*Rh(CH₂CHCHCH₂) → *Rh(CH₂CHCCH₂) + *H over Rh(211) by harmonic transition-state theory on rev-vdW-DF2 (remark: this method missed its lab check on barriers) -> log10 kf(200 °C) in s⁻¹ 5.4, log10 kf(300 °C) in s⁻¹ 6.6, log10 kf(400 °C) in s⁻¹ 7.5, log10 kb (s⁻¹ per site, unit coverages) at 300 °C 6.8
*MoOCl₄ → *MoCl₄ + *O over Mo(321) by harmonic transition-state theory on rev-vdW-DF2 (remark: this method missed its lab check on barriers; it probably has a faster way to split; only an estimate, as no saddle converged; further bonds break past the saddle) -> log10 kf(200 °C) in s⁻¹ 9.6, log10 kf(300 °C) in s⁻¹ 10.1, log10 kf(400 °C) in s⁻¹ 10.5, log10 kb (s⁻¹ per site, unit coverages) at 300 °C 4.4, log₁₀ of the surface reaction probability per collision from the gas phase at 300 °C 0.0